According to MS1, Co2MoTa (Pmmm, no. 47) (remark: doubtful: it includes the strain energy of another functional's geometry) has a formation energy of -0.02 eV/atom.
According to r2SCAN meta-GGA, V2NbC (Cmcm, no. 63) has a formation energy of -0.45 eV/atom.
At the PET-OMat-S (machine-learned potential) level, AlNi4Lu (F-43m, no. 216) shows a formation energy of -0.49 eV/atom.
According to DFT (PBEsol), WScCa2O6 (C2/m, no. 12) has a formation energy of -2.95 eV/atom.
At the SevenNet-l3i5 (machine-learned potential) level, AlAgRb2I6 (Fm-3m, no. 225) shows a formation energy of -0.97 eV/atom.
At the DFT (PBEsol) level, SrCaCd4O6 (C2) shows a formation energy of -1.70 eV/atom.
At the revTPSS level, SnCuNiPd (I-4m2, no. 119) (remark: doubtful: it includes the strain energy of another functional's geometry) shows a formation energy of -0.33 eV/atom.
According to HSE06 hybrid DFT, Ga2Cr2YC (P4/mmm, no. 123) has a formation energy of -0.27 eV/atom.
At the MACE-MPA-0 (machine-learned potential) level, Ni5Mn (Cmmm, no. 65) shows a formation energy of -0.07 eV/atom.
At the PET-OMat-S (machine-learned potential) level, Zr2WTa3 (R-3m) shows a formation energy of -0.01 eV/atom.
At the r2SCAN meta-GGA level, Cd2Ba3Sb4 (C2/m, no. 12) shows a formation energy of -0.97 eV/atom.
According to PBEsol+D3(BJ), Ga2AlPAs2 (Imm2) (remark: doubtful: it includes the strain energy of another functional's geometry) has a formation energy of -0.33 eV/atom.
At the r2SCAN meta-GGA level, SnSTe (C2/m) (remark: doubtful: it includes the strain energy of another functional's geometry) shows a formation energy of -0.27 eV/atom.
At the DFT (PBEsol) level, Ga2Te5 (I4/m) shows a formation energy of -0.22 eV/atom.
According to r2SCAN meta-GGA, In2GaAsPSb (Cm) has a formation energy of -0.32 eV/atom.
According to DFT (PBEsol), TlPtZrLi (F-43m, no. 216) has a formation energy of -0.61 eV/atom.